Simulation summary

Within r²SCAN+D3(BJ), NbMoS4 [Pmmn, No. 59] (on the lattice of MoReS4) is found to have a density of electronic states g(E) within roughly 0.4 eV on either side of the Fermi level of 0.495 states/eV per atom, a Hill-averaged shear modulus GH of 34.37 GPa, an isotropic Young's modulus in the Voigt–Reuss–Hill (VRH) scheme of 87.82 GPa and a ν_VRH of 0.277. Within LDA, V4O9 [Pnma, No. 62] is found to have a density of electronic states g(E) within roughly 0.4 eV on either side of the Fermi level of 0.301 states/eV per atom, a spin polarization near EF of 36.85 % and a maximum atom-resolved spin moment of 0.955 Bohr magnetons. Within rev-vdW-DF2, V4ZrS10 [P-3m1] (-3% biaxial strain in the (0001) plane) is found to have a density of electronic states g(E) within roughly 0.4 eV on either side of the Fermi level of 0.586 states/eV per atom, a maximum atom-resolved spin moment of 0.020 Bohr magnetons, a strain energy of 15.06 meV/atom and a ⟨σ∥⟩ (tension positive) of -4.450 GPa. Rh10CrV [Imm2, No. 44] was studied in r2SCAN, where its density of electronic states g(E) within roughly 0.4 eV on either side of the Fermi level equals 1.089 states/eV per atom. Within PBEsol+SOC, CuUKS3 [Cmcm, No. 63] (+0.5% uniaxial strain along [001]) is found to have a density of electronic states g(E) within roughly 0.4 eV on either side of the Fermi level of 0.846 states/eV per atom, a maximum atom-resolved spin moment of 1.632 Bohr magnetons and a largest single-atom μ_orb (magnitude) of 2.256 Bohr magnetons. CoFeSi [Pnma, No. 62] (+2.4% biaxial strain in the (010) plane) was studied in PBEsol, where its density of electronic states g(E) within roughly 0.4 eV on either side of the Fermi level equals 1.123 states/eV per atom, its spin polarization near EF equals -33.86 %, its maximum atom-resolved spin moment equals 1.646 Bohr magnetons, its strain energy equals 11.76 meV/atom and its ⟨σ∥⟩ (tension positive) equals 6.913 GPa. As measured, CrTe (NiAs type, P63/mmc) has an ordered moment of 2.45 μB (for Cr). chromium monotelluride [I-4m2, No. 119] was studied in r2SCAN (remark: not the ground state), where its density of electronic states g(E) within roughly 0.4 eV on either side of the Fermi level equals 0.363 states/eV per atom, its maximum atom-resolved spin moment equals 3.821 Bohr magnetons and its M_orb for the most magnetic atomic species equals 0.021 Bohr magnetons. Within WC, Mo3AsP2 [R32, No. 155] (R32 order with 67% unlike pairs) is found to have a density of electronic states g(E) within roughly 0.4 eV on either side of the Fermi level of 0.434 states/eV per atom. In2ZnNi9 [P4/mmm, No. 123] was studied in PBEsol, where its density of electronic states g(E) within roughly 0.4 eV on either side of the Fermi level equals 1.188 states/eV per atom, its spin polarization near EF equals -31.04 % and its maximum atom-resolved spin moment equals 0.458 Bohr magnetons. Within HSE06, La4Zn4Al3In [Pm] (-2.25% uniaxial strain along [100]) is found to have a density of electronic states g(E) within roughly 0.4 eV on either side of the Fermi level of 0.439 states/eV per atom, a strain energy of 3.461 meV/atom and a σ (uniaxial, tension positive) of -2.107 GPa. Cu9NiPt2 [Cmmm, No. 65] was studied in r2SCAN, where its density of electronic states g(E) within roughly 0.4 eV on either side of the Fermi level equals 0.541 states/eV per atom. Within BEEF-vdW, RuW2Ta3 [Cmmm, No. 65] is found to have a density of electronic states g(E) within roughly 0.4 eV on either side of the Fermi level of 0.503 states/eV per atom. Ga6ZrMg [C2/m, No. 12] (P4/mmm order) was studied in PBEsol, where its density of electronic states g(E) within roughly 0.4 eV on either side of the Fermi level equals 0.393 states/eV per atom. Within v2-sregTM, L12 ScPd3 [Pm-3m] is found to have a density of electronic states g(E) within roughly 0.4 eV on either side of the Fermi level of 0.672 states/eV per atom. TaHf3SiGe [Ama2, No. 40] was studied in HSE03+SOC, where its density of electronic states g(E) within roughly 0.4 eV on either side of the Fermi level equals 0.359 states/eV per atom. Co2Ru2MoNb [Cm, No. 8] (-0.5% biaxial strain in the (001) plane) was studied in PBEsol, where its density of electronic states g(E) within roughly 0.4 eV on either side of the Fermi level equals 1.052 states/eV per atom, its strain energy equals 1.079 meV/atom and its ⟨σ∥⟩ (tension positive) equals -2.453 GPa. GaZnAu6 [Pmmm, No. 47] was studied in PBEsol, where its density of electronic states g(E) within roughly 0.4 eV on either side of the Fermi level equals 0.285 states/eV per atom and its relative energy E_rel (reference: Fmmm ordering) equals 0.543 meV/atom. Within mTASK, Pb5Si4C3 [Pm, No. 6] (at 2 GPa) is found to have a density of electronic states g(E) within roughly 0.4 eV on either side of the Fermi level of 0.195 states/eV per atom. Within PBEsol, MoV2Se8 [Cmm2, No. 35] is found to have a density of electronic states g(E) within roughly 0.4 eV on either side of the Fermi level of 0.433 states/eV per atom. ZrSi3 [Pm-3m, No. 221] was studied in r2SCAN, where its density of electronic states g(E) within roughly 0.4 eV on either side of the Fermi level equals 0.464 states/eV per atom, its Hill-averaged shear modulus GH equals 46.76 GPa, its isotropic Young's modulus in the Voigt–Reuss–Hill (VRH) scheme equals 123.6 GPa, its C11 equals 163.3 GPa, its C12 equals 91.84 GPa and its C13 equals 97.59 GPa. Within r2SCAN, WCr2PtC [P4/mmm] (+1% biaxial strain in the (001) plane, other dimensions held) is found to have a density of electronic states g(E) within roughly 0.4 eV on either side of the Fermi level of 0.692 states/eV per atom, a maximum atom-resolved spin moment of 1.975 Bohr magnetons, a strain energy of 4.264 meV/atom and a ⟨σ∥⟩ (tension positive) of 5.072 GPa. AgCo2S4 [Fd-3m, No. 227] was studied in HSE06, where its density of electronic states g(E) within roughly 0.4 eV on either side of the Fermi level equals 0.315 states/eV per atom. Ni4In3Sn3Sb2 [R3m] was studied in HSE03, where its density of electronic states g(E) within roughly 0.4 eV on either side of the Fermi level equals 0.326 states/eV per atom. Ti3MoPd2 [P-3m1] (at 12 GPa) was studied in BEEF-vdW, where its density of electronic states g(E) within roughly 0.4 eV on either side of the Fermi level equals 0.996 states/eV per atom. Co3U2Si [P63/mmc, No. 194] (+3.6% biaxial strain in the (0001) plane) was studied in r2SCAN, where its density of electronic states g(E) within roughly 0.4 eV on either side of the Fermi level equals 1.005 states/eV per atom, its spin polarization near EF equals 23.36 % and its maximum atom-resolved spin moment equals 1.180 Bohr magnetons. Within LDA, Mn6CrTi5 [Immm, No. 71] is found to have a density of electronic states g(E) within roughly 0.4 eV on either side of the Fermi level of 0.958 states/eV per atom. Within r2SCAN, Ni2ZrHfGe2 [Pmn21, No. 31] (remark: doubtful: the average over energy may be far from the value at the Fermi level itself, and can even change the other way) is found to have a density of electronic states g(E) within roughly 0.4 eV on either side of the Fermi level of 0.389 states/eV per atom. Within r²SCAN+D3(BJ), PbSnO3 [Fd-3m] (at 6 GPa) is found to have a density of electronic states g(E) within roughly 0.4 eV on either side of the Fermi level of 0.538 states/eV per atom. NbTi3Si2 [Cmcm, No. 63] was studied in HSE12s, where its density of electronic states g(E) within roughly 0.4 eV on either side of the Fermi level equals 0.426 states/eV per atom. Within LDA, GaNi9Sc2 [P4/mmm, No. 123] (-1.2% biaxial strain in the (001) plane) is found to have a density of electronic states g(E) within roughly 0.4 eV on either side of the Fermi level of 0.992 states/eV per atom, a spin polarization near EF of -8.42 % and a maximum atom-resolved spin moment of 0.152 Bohr magnetons. Within PBEsol+U+SOC, Co2LaGe2 [I4/mmm, No. 139] is found to have a density of electronic states g(E) within roughly 0.4 eV on either side of the Fermi level of 0.846 states/eV per atom. Within PBEsol, AlZnMg6 [Amm2, No. 38] is found to have a density of electronic states g(E) within roughly 0.4 eV on either side of the Fermi level of 0.393 states/eV per atom and a relative energy E_rel (reference: P4/mmm ordering) of 0.446 meV/atom.